DFT results

[r2SCAN+rVV10] amorphous SiOC (9 at.% C, no H, modeled as Si₄₂C₁₀O₆₄), reaction Si-C + H2S → Si-SH + H-C of one molecule with one Si-C bond, at one 1.88 Å bond picked as typical, with the attacked Si bonded to 2 O and 2 C, and the leaving C to 4 Si at angles of 87°, 109° and 139° to the bond, with the molecule beside it, before it reacts (remark: the glass is a bond-switching model): interatomic distance from the attacked Si center to the leaving-group C = 1.88 angstrom, Si–S distance (attacked atom to the molecule's S) = 4.40 angstrom, r(S_mol···H_transferred) = 1.34 angstrom, distance d(C–H) between the leaving and transferred atoms = 5.19 angstrom